Simulation summary

crystal	space group	functional	result
Fe₂Pd₂NiPt₅	No. 1	EAM (force field)	modulus of rigidity (Hill average) 62.64 GPa; VRH-averaged elastic modulus E 173.0 GPa; highest phonon frequency at q = 0 for the cell used in the calculation 234.6 cm-1; alloy formation enthalpy from the P1̄ parent compounds FePdNi₃ and FePdPt₃ -21.29 meV/atom; Poisson's ratio (Hill) 0.381; speed of sound (longitudinal, polycrystalline) 4.429 km/s
Ni₂Co₃Cu₃Al₈	No. 38	MACE-MPA-0 (machine-learned potential)	modulus of rigidity (Hill average) 67.18 GPa; VRH-averaged elastic modulus E 177.0 GPa; highest phonon frequency at q = 0 for the cell used in the calculation 349.8 cm-1; alloy formation enthalpy from the Cmmm parent compounds NiCu₃Al₄ and NiCo₃Al₄ -7.033 meV/atom; Poisson's ratio (Hill) 0.317; speed of sound (longitudinal, polycrystalline) 6.491 km/s
TiMnSb	Pnma	PET-OMat-S (machine-learned potential)	modulus of rigidity (Hill average) 33.02 GPa; VRH-averaged elastic modulus E 87.92 GPa; Poisson's ratio (Hill) 0.331; speed of sound (longitudinal, polycrystalline) 4.290 km/s; polycrystalline transverse sound velocity 2.156 km/s; ΘD (elastic) 277.3 K
MnTi₂S₄	No. 12	PET-OMat-S (machine-learned potential)	modulus of rigidity (Hill average) 41.79 GPa; VRH-averaged elastic modulus E 102.6 GPa; Poisson's ratio (Hill) 0.227; speed of sound (longitudinal, polycrystalline) 5.537 km/s; polycrystalline transverse sound velocity 3.290 km/s; ΘD (elastic) 420.7 K
Ti4V2C3N3	P3m1	PET-MAD-S 1.6 (machine-learned potential)	modulus of rigidity (Hill average) 167.0 GPa; VRH-averaged elastic modulus E 409.1 GPa; elastic modulus C11 457.4 GPa; elastic modulus C12 132.1 GPa; elastic modulus C13 152.7 GPa; elastic modulus C33 440.3 GPa
La2Pt2SiGe3	Amm2	PET-OMat-S (machine-learned potential)	modulus of rigidity (Hill average) 41.25 GPa; VRH-averaged elastic modulus E 108.5 GPa; highest phonon frequency at q = 0 for the cell used in the calculation 346.7 cm-1; alloy formation enthalpy from the Cmcm parent compounds LaPtSi₂ and LaPtGe₂ 25.24 meV/atom; Poisson's ratio (Hill) 0.315; speed of sound (longitudinal, polycrystalline) 4.117 km/s
Pb2TiSnO6	P4/mmm	HSE06	modulus of rigidity (Hill average) 96.97 GPa; VRH-averaged elastic modulus E 247.4 GPa; elastic modulus C11 318.1 GPa; elastic modulus C12 118.3 GPa; elastic modulus C13 119.5 GPa; elastic modulus C33 302.4 GPa
Sn5Ge3Si4	P3m1	MACE-MPA-0 (machine-learned potential)	modulus of rigidity (Hill average) 23.13 GPa; VRH-averaged elastic modulus E 60.94 GPa; elastic modulus C11 82.19 GPa; elastic modulus C12 43.41 GPa; elastic modulus C13 34.59 GPa; elastic modulus C33 113.1 GPa